Calculated properties

compound & symmetry & case & functional & remark & surface energy relative to the bulk and H2 molecules [J/m²] \\
\hline
(100)-oriented ordered Si$_{0.5}$Ge$_{0.5}$ surface & Pmma, orthorhombic & 9.9 Å thick hydrogen-passivated film & r2SCAN & doubtful: it includes the strain energy of another functional's geometry & 0.232 \\
C & Fd-3m & (110) surface, 5.0 Å film, hydrogen-capped & MACE-MPA-0 (machine-learned potential) & - & -1.478 \\